Computed values

We ran r²SCAN+U on NiCoF4 [Cmmm, #65] and found that its m_e*[001] is 7.0 m_e.
When AlSBr [Pca21, #29] is calculated with r²SCAN+rVV10, the EFG V_zz (Al) is -1.65 ×10²¹ V/m², the asymmetry parameter η of the Al EFG tensor is 0.01, the magnitude of e²qQ/h at the Al site is 5.84 MHz, the highest Al NQR frequency is 1.75 MHz, the EFG V_zz (S) is -8.05 ×10²¹ V/m² and the asymmetry parameter η of the S EFG tensor is 0.10.
We ran r²SCAN on Tl2Pb2O3 [C2/c] and found that its number of electrons in occupied 6s states per Tl atom is 1.7, its centroid of the occupied Tl 6s PDOS (E_VBM = 0) is -4.05 eV, its number of electrons in occupied 6p states per Tl atom is 0.9, its centroid of the occupied Tl 6p PDOS (E_VBM = 0) is -2.55 eV, its number of electrons in occupied 6s states per Pb atom is 1.6 and its centroid of the occupied Pb 6s PDOS (E_VBM = 0) is -6.19 eV.
When Ti8O2N3 [C2/m, #12] is calculated with r²SCAN, the real relative permittivity (n² − k²) at 633 nm is -4.4 and the imaginary part of the dielectric function at 633 nm is 25.
When Rh2PdB2 [Cc, #9] is calculated with r²SCAN, the bulk modulus is 215 GPa.
When Ca2ScPd3 [P4/mmm, #123] is calculated with r²SCAN, the formation energy per atom is -0.75 eV per atom.
We ran r²SCAN on Sc2SnAs [Cmcm, #63] and found that its bulk modulus is 81 GPa.
We ran r²SCAN on TmLuCu2O2Se2 [P4mm, #99] and found that its formation energy per atom is -2.17 eV per atom.
We ran r²SCAN on Y2PdPt3Ga2 [P3m1] and found that its bulk modulus is 133 GPa.
When K2SrBr2Cl2 [C2/m, #12] is calculated with r²SCAN+rVV10, the CBM effective mass is 0.40 m_e.
We ran r²SCAN on CaFeAuP [P4/nmm] (remark: metallic, and in good metals electrons carry most of the heat) and found that its ratio of bulk to shear moduli (K/G) is 2.26, its speed of longitudinal sound waves is 4.12 km s⁻¹, its speed of sound (transverse waves) is 2.17 km s⁻¹, its average sound velocity is 2.43 km s⁻¹, its Debye temperature (Θ_D) is 273 K and its minimal lattice thermal conductivity (k_min) is 0.67 W/mK.
When AgHg5O6 [P-1, #2] is calculated with r²SCAN+rVV10, the m_h* (DOS) is 7.0 m_e, the effective density of states for holes at T = 300 K is 4.7e+20 per cm³ and the separation of the two highest valence bands in the VBM spin channel is 0.30 eV.
When Ba3MnN3 [P63/m] is calculated with r²SCAN, the 5d-projected local density of states at the Fermi level per eV per barium atom is 0.18, the 3d-projected local density of states at the Fermi level per eV per manganese atom is 0.85 and the 2p-projected local density of states at the Fermi level per eV per nitrogen atom is 0.25.
We ran r²SCAN+rVV10 on Cs2Cu2PaSe4 [C2/m] and found that its magnitude of e²qQ/h at the Cu site is 7.67 MHz and its highest Cu NQR frequency is 4.29 MHz.
We ran r²SCAN+U on In2CrF6 [P-1, #2] and found that its elastic constant C11 is 86.1 GPa, its elastic constant C12 is 37.7 GPa, its elastic constant C13 is 41.7 GPa, its elastic constant C22 is 52.8 GPa, its elastic constant C23 is 33.0 GPa and its elastic constant C33 is 131 GPa.
When SrCu2S2 [Fddd, #70] is calculated with r²SCAN, the CBM effective mass is 0.24 m_e.
We ran r²SCAN on LaPt2Si3 [I4/mmm, #139] and found that its nearest-neighbour Si–Si distance is 2.34 angstrom, its distance between the nearest platinum and silicon atoms is 2.42 angstrom and its distance between the nearest lanthanum and silicon atoms is 3.20 angstrom.
When Ba2Au4InAl3 [P-4m2, #115] is calculated with r²SCAN, the distance between the nearest gold and aluminum atoms is 2.61 angstrom, the distance between the nearest gold and indium atoms is 2.79 angstrom and the distance between the nearest barium and gold atoms is 3.50 angstrom.
When YScCr2Si2C [Cm, #8] is calculated with r²SCAN, the volume per atom is 15.7 Å3/atom.
When fergusonite YbTaO4 [C2/c, #15] is calculated with r²SCAN, the magnetic moment on the ytterbium atom is 0.94 Bohr magnetons.
We ran r²SCAN on YRh4Sn [F-43m] and found that its R at λ = 450 nm is 57 %, its R at λ = 550 nm is 69 %, its R at λ = 633 nm is 72 % and its R at λ = 650 nm is 72 %.
We ran r²SCAN on Ba3Au2Al4 [C2/m, #12] and found that its R at λ = 450 nm is 43 %, its R at λ = 550 nm is 50 %, its R at λ = 633 nm is 52 % and its R at λ = 650 nm is 52 %.
When BaPd2SnSb [P4/nmm, #129] is calculated with r²SCAN, the interband contribution to ε_2 at 3 eV is 7.6 and the interband contribution to ε_2 at 5 eV is 6.5.
We ran r²SCAN+rVV10 on Ni2MnSe3 [P21/m, #11] and found that its average partial charge on nickel by Bader partitioning is 0.30 e, its average partial charge on manganese by Bader partitioning is 1.04 e and its average partial charge on selenium by Bader partitioning is -0.55 e.
We ran r²SCAN on Ca2CoGa3 [P63/mmc, #194] and found that its logarithmic volume derivative of the magnetic moment is 2.34 and its bulk modulus is 61.8 GPa.
We ran r²SCAN on Na2Er2O(BO3)2 [P21/c, #14] and found that its CBM effective mass is 0.58 m_e.
We ran r²SCAN on MgPtAuIn [F-43m, #216] and found that its elastic shear modulus is 25.3 GPa, its Young's modulus (Y) is 71.0 GPa, its Poisson's ratio ν is 0.41, its ρ_calc is 12.6 g cm⁻³, its bulk modulus is 126 GPa and its universal anisotropy index A^U is 9.8.
When Ru4Al3B2 [P4/mmm, #123] is calculated with r²SCAN, the number of electrons in occupied 4d states per Ru atom is 7.4, the DOS-weighted average of E − E_F over occupied Ru 4d states is -3.01 eV, the number of electrons in occupied 3p states per Al atom is 1.9, the DOS-weighted average of E − E_F over occupied Al 3p states is -4.54 eV, the number of electrons in occupied 2p states per B atom is 2.4 and the DOS-weighted average of E − E_F over occupied B 2p states is -4.80 eV.
We ran r²SCAN+rVV10 on BaUNpS6 [P-31c, #163] and found that its separation of the two highest valence bands in the VBM spin channel is 0.00 eV.
When BaLa3In4 [Pmma, #51] is calculated with r²SCAN, the density of states at the Fermi energy is 0.55 per eV per atom.
When PrSBr [P21/c, #14] is calculated with r²SCAN+rVV10, the hole mass parallel to the c-axis is 0.40 m_e, the effective hole mass parallel to b is 5.1 m_e and the hole effective mass along a* is 30 m_e.
When CaLaRh [P3m1, #156] is calculated with r²SCAN+rVV10, the magnitude of e²qQ/h at the La site is 1.87 MHz, the highest La NQR frequency is 0.402 MHz, the EFG V_zz (Rh) is -0.57 ×10²¹ V/m² and the asymmetry parameter η of the Rh EFG tensor is 0.00.